Calculated properties

Q: What does r²SCAN give for an In atom (bonded to 5 O at 2.09 to 2.19 Å) in a-InGaZnO4 model prepared by cooling at 270 K/ps (defect-free, quenched sample 5) (remark: such values missed their lab check, which had only other elements; a learned potential made the glass; the sign means little, as η is near 1)?
A: The ¹¹⁵In quadrupolar coupling constant C_Q is -190 MHz and the electric field gradient asymmetry parameter is 0.96.